Calculated properties

We ran r²SCAN on HSE06 geometries on Zn on Al's site next to Zr on Al's site in alpha-Al2O3 (R-3c) (charge -1, spin 1/2, about C1 symmetry, nucleus: Zn with 6 O at 1.91 to 2.24 Å, part of the defect, 2.82 Å from the atom with the most spin) and found that its zinc-67 nuclear quadrupole coupling constant (NQCC) is 17.8 MHz and its net unpaired spin inside the atomic Voronoi polyhedron is 0.006 electrons.
When substitutional technetium on the zinc site in ZnO (charge +1, spin 2, about Cs symmetry, nucleus: Zn with 4 O at 1.95 to 1.96 Å, 3.41 Å from the atom with the most spin, mean of 2 alike) is calculated with DD-PBE0 on HSE06 geometries, the zinc-67 nuclear quadrupole coupling constant (NQCC) is 6.40 MHz and the net unpaired spin inside the atomic Voronoi polyhedron is 0.010 electrons.
When zinc replacing aluminum adjacent to zinc replacing aluminum ($\mathrm{Zn_{Al}}$–$\mathrm{Zn_{Al}}$) in AlN (charge 0, spin 1, about Cs symmetry, nucleus: Zn with 4 N at 1.97 to 2.20 Å, part of the defect, 2.2 Å from the atom with the most spin) is calculated with PBEsol on HSE06 geometries (remark: not a gapped ground state in this method; sensitive to the k-mesh), the zinc-67 nuclear quadrupole coupling constant (NQCC) is 37.0 MHz and the net unpaired spin inside the atomic Voronoi polyhedron is 0.066 electrons.
We ran DD-PBE0 on HSE06 geometries on niobium replacing tin adjacent to zinc replacing tin ($\mathrm{Nb_{Sn}}$–$\mathrm{Zn_{Sn}}$) in rutile SnO$_2$ (charge +1, spin 1, about C1 symmetry, nucleus: Zn with 4 O at 1.93 to 2.22 Å, part of the defect, 2.32 Å from the atom with the most spin) and found that its zinc-67 nuclear quadrupole coupling constant (NQCC) is 24.3 MHz and its net unpaired spin inside the atomic Voronoi polyhedron is -0.003 electrons.
When rhodium replacing gallium ($\mathrm{Rh_{Ga}}$) in InGaZnO$_4$ (P2/m) (Ga and Zn ordered in rows, charge 0, spin 1, about Cs symmetry, nucleus: Zn with 4 O at 1.97 to 1.99 Å, 3.36 Å from the atom with the most spin, mean of 2 alike) is calculated with HSE, the zinc-67 nuclear quadrupole coupling constant (NQCC) is 5.30 MHz, the nuclear quadrupole coupling asymmetry η is 0.79, the net unpaired spin inside the atomic Voronoi polyhedron is 0.008 electrons, the site-projected net spin of s character (PAW sphere) is 0.001 electrons, the p-projected spin magnetization within the atom's PAW sphere is 0.002 electrons and the integrated d spin density inside the atomic PAW sphere is 0.005 electrons.
We ran r²SCAN on HSE06 geometries on a substitutional zinc dopant adjacent to chromium at an interstitial site ($\mathrm{Zn_{Si}}$–$\mathrm{Cr_{i}}$) in Si (charge +1, spin 3/2, about C3v symmetry, nucleus: Zn with 4 Si at 2.28 to 2.55 Å and 1 Cr at 2.45 Å, part of the defect, 2.45 Å from the atom with the most spin) (remark: may be spin-contaminated) and found that its zinc-67 nuclear quadrupole coupling constant (NQCC) is -49.6 MHz and its net unpaired spin inside the atomic Voronoi polyhedron is -0.108 electrons.